Computed values

| crystal | functional | energy from the start [eV] |
|---|---|---|
| structure no. 109115 of silicon after addition of 1 boron and 1 hydrogen and removal of 3 silicon atom(s) | r²SCAN | -0.48 |